DFT results

CdSn₅S₆ (Cmm2, No. 35); GLLB-SC; theoretical band gap: 0.54 eV
WMoO6 (P4cc); r2SCAN; theoretical band gap: 1.19 eV
YIn₂N₃ (P3̄m1, No. 164); PBEsol; theoretical band gap: 0.70 eV
In₂Os₂O₇ (Fd3̄m, No. 227); r2SCAN; theoretical band gap: 0.00 eV